Computed values

Formula; Space group; Case; Theory; Result; lab value
In₂AsSb(112̄0) surface; P3m1; 4.4 Å thick film; GGA-PBEsol; valence band maximum below the vacuum level 5.1 eV; -
gallium aluminum arsenide (Ga₄AlAs₅); Cm; -; GGA-PBE; calculated smallest direct gap 0.454 eV; Al0.2Ga0.8As (alloy, F-43m): band gap = 1.76 eV (film, low temperature, -400 mV bias, photocurrent onset)